Calculated properties

| compound | space group | functional | enthalpy of formation [eV/atom] | observed |
|---|---|---|---|---|
| sodium hexafluorotitanate | #146 | r2SCAN | -3.44 | - |
| Ag₃AuGa₂In₂Te₈ | #81 | r²SCAN+rVV10 | -0.29 | - |
| TiW₄ | #166 | r2SCAN | -0.09 | - |
| B₄MoRuY₂ | #31 | r2SCAN | -0.56 | - |
| BiLi₂S₂SbSe₂ | #166 | optB88-vdW | -0.76 | - |
| AcP | Fm-3m | r²SCAN+rVV10 | -1.75 | - |
| Ba₅Cu₇K₇O₁₂ | #8 | r²SCAN+U | -1.69 | - |
| Pd2AgZn | I4/mmm | r2SCAN | -0.32 | - |
| MnO₅Zn₄ | #119 | r²SCAN+U | -1.75 | - |
| Li2CN2 | I4/mmm | r2SCAN | -0.77 | - |
| C₃ScSi₃ | #12 | r2SCAN | -0.26 | - |
| Mg3CdSe4 | P-43m | r²SCAN+rVV10 | -1.27 | - |
| Pt4TeSe3 | R3m | vdW-DF3-opt2 | -0.28 | - |
| Er₅Ga₃ | #193 | r²SCAN+rVV10 | -0.59 | - |
| CaSi2B2O8 | P-1 | r2SCAN | -2.82 | - |
| BiLaTe | #129 | r2SCAN | -1.42 | - |
| BePZr | #194 | r2SCAN | -0.89 | - |
| BBeSc₂Se | #187 | r2SCAN | -1.01 | - |
| AgBiS2 | C2/c | r2SCAN | -0.28 | AgBiS2 (phase not stated): formation enthalpy = -118.6 kJ/mol (298 K, EMF) |
| D022-Ga₃Ti | #139 | r2SCAN | -0.40 | - |
| Ge₄MoN₁₄Th₄Ti | #1 | HSE06 | -0.96 | - |
| Mg4HgSiB4 | P-6m2 | r2SCAN | -0.09 | - |
| As₂Cd₂Mg | #164 | r²SCAN+rVV10 | -0.34 | - |
| NiAs-type barium oxide | #194 | r2SCAN | -2.65 | BaO (cubic, Fm-3m): formation enthalpy = -558.1 kJ/mol (293 K) |
| diopside (calcium magnesium metasilicate) | #15 | r2SCAN | -3.19 | formation enthalpy = -3200.5 kJ/mol (diopside, 298 K) |
| F₃InNTa | #36 | HSE06 | -2.11 | - |
| CaAgWReO8 | P2/c | r2SCAN | -2.14 | - |
| HPSr₂ | #14 | r²SCAN+rVV10 | -1.08 | - |
| KMnTe₃ | #2 | r²SCAN+rVV10 | -0.53 | - |
| CScW₃ | #123 | r2SCAN | -0.21 | - |
| Au₃Hg | #51 | r2SCAN | 0.01 | Au3Hg (phase not stated): formation enthalpy = -2.5 kJ/mol, or -0.0065 eV/atom |
| GeInNi₃Si | #187 | r2SCAN | -0.33 | - |